CH3CH2I* → CH3CHI* + H* on Ir(111) precovered with 2.9 PF3/nm², 1.03 nm² of surface per periodic cell by harmonic transition-state theory on optB88-vdW//rev-vdW-DF2 (remark: the same calculation in rev-vdW-DF2 missed its lab check on clean surfaces' barriers; further bonds break past the saddle) -> log10 of the forward rate coefficient in s⁻¹ at 200 °C 1.5, log10 of the forward rate coefficient in s⁻¹ at 300 °C 3.4, log10 of the forward rate coefficient in s⁻¹ at 400 °C 4.7
CCHCHCHCC(ads) → CCHCHCHC(ads) + C(ads) on Rh(100) by harmonic transition-state theory on rev-vdW-DF2 (remark: this method missed its lab check on barriers) -> log10 of the forward rate coefficient in s⁻¹ at 200 °C 1.9, log10 of the forward rate coefficient in s⁻¹ at 300 °C 3.9, log10 of the forward rate coefficient in s⁻¹ at 400 °C 5.3, log10 of the reverse rate constant in s⁻¹ at 300 °C, per site at unit coverages -1.8
reaction Al(CH3CH(CH2)CH3)3* → Al(CH3CH(CH2)CH3)2* + CH3CH(CH2)CH3* on Al-terminated θ-CuAl2(001) precovered with 2.7 (Cp) per nm², 1.83 nm² of surface per periodic cell by harmonic transition-state theory on RPBE//rev-vdW-DF2 (remark: the barrier may be too high, as the path starts above the reactants' lowest state; a lower path, on which other bonds change too, may exist; may be too fast, as any rise to the separated fragments isn't counted; the reactant is unbound in this method, so this means little) -> log10 of the forward rate coefficient in s⁻¹ at 200 °C -11.3, log10 of the forward rate coefficient in s⁻¹ at 300 °C -7.1, log10 of the forward rate coefficient in s⁻¹ at 400 °C -4.2
the reaction Ru(CH2CHCH2)2* + O* → Ru(CH2CHCH2)(CH2CHCH)* + OH* on Ru(0001) by harmonic transition-state theory on optB88-vdW//rev-vdW-DF2 (remark: the same calculation in rev-vdW-DF2 missed its lab check on barriers; a lower path, on which other bonds change too, may exist; the barrier may be far too high, as the path may not begin at the reactant's lowest pose) -> log10 of the forward rate constant in s⁻¹ at 300 °C, per site at unit coverages -0.3, log10 of the forward rate constant in s⁻¹ at 400 °C, per site at unit coverages 1.7, log10 of the reverse rate constant in s⁻¹ at 300 °C, per site at unit coverages 0.5
dissociation of adsorbed Mo(CH2CHCHCH2)3 into adsorbed Mo(CH2CHCHCH2)2(CH2CHCCH2) and H on O-precovered Mo(110) (11.4 O atoms per nm²), 1.75 nm² of surface per periodic cell by harmonic transition-state theory on RPBE//rev-vdW-DF2 (remark: the layer has a lower arrangement that the search missed; the barrier may be far too high, as the path may not begin at the reactant's lowest pose; the layer rearranges into a higher form than its reference, and a lower one may exist; may be too fast, as any rise to the separated fragments isn't counted) -> log10 of the forward rate coefficient in s⁻¹ at 200 °C -1.7, log10 of the forward rate coefficient in s⁻¹ at 300 °C 1.0, log10 of the forward rate coefficient in s⁻¹ at 400 °C 2.9
reaction HCl* → Cl* + H* on Al-terminated RuAl(100) precovered with 5.6 Cl per nm², 1.07 nm² of surface per periodic cell by harmonic transition-state theory on rev-vdW-DF2 (remark: this method missed its lab check on clean surfaces' barriers; an adsorbed state may be short-lived; the search may have missed a lower arrangement of the layer) -> log10 of the forward rate coefficient in s⁻¹ at 200 °C 9.3, log10 of the forward rate coefficient in s⁻¹ at 300 °C 10.0, log10 of the forward rate coefficient in s⁻¹ at 400 °C 10.5